Simulation summary

scheelite-type silver pertechnetate by PBEsol → computed electronic band gap 1.37 eV
B2NP (P-4m2, no. 115), biaxially strained by -1.5% in the (110) plane by GW (G0W0 from r2SCAN) → computed minimum vertical band gap 2.268 eV